| Crystal | System | Method | Remark | Surface stress along the 6.73 Å cell edge (tensile positive) [N/m] | Surface stress perpendicular to the 6.73 Å cell edge (tensile positive) [N/m] | Absolute in-plane shear surface stress parallel to the 6.73 Å cell edge [N/m] |
|---|---|---|---|---|---|---|
| free-standing Hf₀.₅Zr₀.₅O₂ slab (parent phase: monoclinic P21/c, orientation: (-111), cation layers: 2) | alternating planes of hafnium and zirconium, uptake of 4 H₂O per 44 Å² cell on each face | r2SCAN+rVV10 | not checked against measurements | 1.36 | 1.43 | 0.15 |